bare Pt(111), ordered monolayer of the thiol C7H8S (R-SH → RS* + ½ H2, R = benzyl), 3.75 molecules per nm², 1 per cell
functional: rev-vdW-DF2
remark: this kind of calculation missed its lab check; such changes were mostly too negative
ΔWF upon coating: -2.05 eV

hydroxylated m-HfO2(-111), 2.3 terminal OH nm⁻² and 2.3 bridging OH nm⁻², ordered monolayer of the silanetriol C10H7F17O3Si (O-H* + R-Si(OH)3 → O-Si(OH)2R* + H2O, R = 1H,1H,2H,2H-perfluorodecyl), 1-molecule cell, 2.29 molecules/nm²
functional: r²SCAN+rVV10 on rev-vdW-DF2 geometries
remark: this kind of calculation missed its lab check; such changes were mostly too negative; the silanes aren't cross-linked; protons moved, so the layer isn't quite the equation's product; includes a rearrangement of the surface
vacuum level shift ΔE_vac on coating, excluding band bending: -0.26 eV

pristine NiAl(110), ordered monolayer of the amine C10H6F17N (R-NH2 → RNH2*, R = 1H,1H,2H,2H-perfluorodecyl), 1-molecule cell, 2.89 molecules/nm²
functional: BEEF-vdW on rev-vdW-DF2 geometries
remark: this kind of calculation missed its lab check; such changes were mostly too negative
ΔWF upon coating: -0.83 eV

4H-SiC(0001), with one OH on each top Si atom, ordered monolayer of the aminosilane C15H35NSi (O-H* + R-SiMe2(NMe2) → O-SiMe2R* + HNMe2, R = undecyl), 1-molecule cell, 2.04 molecules/nm²
functional: BEEF-vdW on rev-vdW-DF2 geometries
remark: this kind of calculation missed its lab check; on the hexagonally stacked one of this polytype's two terraces; such changes were mostly too negative; the uncoated slab has two close forms, which differ in work function
vacuum level shift ΔE_vac on coating, excluding band bending: 0.05 eV

bare Au(111), ordered monolayer of the amine C6H7N (R-NH2 → RNH2*, R = phenyl), 3.92 molecules per nm², 2 per cell
functional: BEEF-vdW on rev-vdW-DF2 geometries
remark: this kind of calculation missed its lab check; such changes were mostly too negative; without the herringbone reconstruction; not every molecule is bonded to the surface
ΔWF upon coating: -1.24 eV

pristine GaN(10-10), ordered monolayer of the carboxylic acid C7H5F9O2 (R-COOH → RCOO* + H*, R = 1H,1H,2H,2H-perfluorohexyl, H* on a surface anion), 2-molecule cell, 2.43 molecules/nm²
functional: BEEF-vdW on rev-vdW-DF2 geometries
remark: this kind of calculation missed its lab check; such changes were mostly too negative
vacuum level shift ΔE_vac on coating, excluding band bending: -0.01 eV

Mo(110) (clean surface), ordered monolayer of the thiol C11H25NS (R-SH → RS* + ½ H2, R = 11-aminoundecyl), 1-molecule cell, 4.77 molecules/nm²
functional: BEEF-vdW on rev-vdW-DF2 geometries
remark: this kind of calculation missed its lab check; such changes were mostly too negative
ΔWF upon coating: -2.01 eV

bare Rh(111), ordered monolayer of the carboxylic acid C7H6O2 (R-COOH → RCOO* + ½ H2, R = phenyl), 4.02 molecules per nm², 2 per cell
functional: optB88-vdW on rev-vdW-DF2 geometries
remark: this kind of calculation missed its lab check; such changes were mostly too negative; noisy by about 0.05 eV
ΔWF upon coating: -1.62 eV

Cu(110) (clean surface), ordered monolayer of the amine C6H7N (R-NH2 → RNH2*, R = phenyl), 2-molecule cell, 4.46 molecules/nm²
functional: BEEF-vdW on rev-vdW-DF2 geometries
remark: this kind of calculation missed its lab check; such changes were mostly too negative; a thicker slab binds a little more weakly
ΔWF upon coating: -1.66 eV

pristine AlN(10-10), ordered monolayer of the thiol C12H23F3S (R-SH → RS* + H*, R = 12,12,12-trifluorododecyl, H* on a surface anion), 2-molecule cell, 2.59 molecules/nm²
functional: optB88-vdW on rev-vdW-DF2 geometries
remark: this kind of calculation missed its lab check; such changes were mostly too negative
vacuum level shift ΔE_vac on coating, excluding band bending: -0.04 eV

pristine TiC(100), ordered monolayer of the carboxylic acid C13H26O2 (R-COOH → RCOO* + ½ H2, R = dodecyl), 1-molecule cell, 5.36 molecules/nm²
functional: optB88-vdW on rev-vdW-DF2 geometries
remark: this kind of calculation missed its lab check; such changes were mostly too negative; noisy by about 0.05 eV
ΔWF upon coating: -0.34 eV

uncoated hexagonal La2O3 (0001), ordered monolayer of the thiol C4H10S (R-SH → RS* + H*, R = butyl, H* on a surface anion), 2-molecule cell, 3.74 molecules/nm²
functional: r²SCAN+rVV10 on rev-vdW-DF2 geometries
remark: this kind of calculation missed its lab check; such changes were mostly too negative; includes a rearrangement of the surface
vacuum level shift ΔE_vac on coating, excluding band bending: -0.40 eV

clean β-Ga2O3(010), ordered monolayer of the sulfonic acid C4H10O3S (R-SO3H → RSO3* + H*, R = butyl, H* on a surface anion), 2-molecule cell, 2.91 molecules/nm²
functional: rev-vdW-DF2
remark: this kind of calculation missed its lab check; such changes were mostly too negative
vacuum level shift ΔE_vac on coating, excluding band bending: -0.48 eV

Ir(111) (clean surface), ordered monolayer of the phosphonic acid C12H24F3O3P (R-PO(OH)2 → RPO3H* + ½ H2, R = 12,12,12-trifluorododecyl), 1-molecule cell, 3.14 molecules/nm²
functional: rev-vdW-DF2
remark: this kind of calculation missed its lab check; such changes were mostly too negative
ΔWF upon coating: -1.27 eV

pristine MgO(100), ordered monolayer of the alcohol C18H38O (R-OH → RO* + H*, R = octadecyl, H* on a surface anion), 2-molecule cell, 4.55 molecules/nm²
functional: r²SCAN+rVV10 on rev-vdW-DF2 geometries
remark: this kind of calculation missed its lab check; such changes were mostly too negative; protons moved, so the layer isn't quite the equation's product
vacuum level shift ΔE_vac on coating, excluding band bending: 0.08 eV

bare rutile GeO2(110), ordered monolayer of the phosphonic acid C18H39O3P (R-PO(OH)2 → RPO3H* + H*, R = octadecyl, H* on a surface anion), 1-molecule cell, 2.8 molecules/nm²
functional: r²SCAN+rVV10 on rev-vdW-DF2 geometries
remark: this kind of calculation missed its lab check; sensitive to the slab's thickness; such changes were mostly too negative
vacuum level shift ΔE_vac on coating, excluding band bending: -2.43 eV